## SnSiC2 (P3m1)
PET-MAD-S 1.6 (machine-learned potential) results
lowest optical phonon at the zone centre (negative if imaginary): 180.8 cm⁻¹

## Ta2W2S5Se3 (Cm), under biaxial strain of +4.5% in the (100) plane
RPBE results
density of states within about 0.4 eV of the Fermi level: 0.391 states/eV per atom

## cerium gallium scandium oxide Ce2GaScO6 (P4/mmm), under an applied pressure of 10 GPa
LDA results
volume: 11 Å³ per atom

## niobium aluminum carbide Nb4AlC3 (P63/mmc), under an applied pressure of 2 GPa
PBEsol results
calculated band gap: 0.0 eV
expt.: Nb4AlC3 (Ti4AlN3 type, P63/mmc) at ambient pressure: band gap 0 eV (metallic, no gap)

## gallium aluminum nitride GaAlN2 (P3m1), +1% strain applied along the [0001] axis
PBEsol results
mean transverse strain: -0.187 %

## tungsten tin sulfide WSnS4 (Imma), uniaxial [010] strain of +1%, laterally clamped
PBEsol results
density of states within about 0.4 eV of the Fermi level: 0.389 states/eV per atom
energy relative to the unstrained cell: 0.332 meV/atom
uniaxial stress, positive in tension: 0.400 GPa

## intermetallic HfNbNi2 (P4/mmm)
PBEsol results
density of states at the Fermi level: 1.039 states/eV per atom

## platinum cobalt silicide PtCoSi (P3m1)
vdW-DF2 results
net moment: 0.2 μB per atom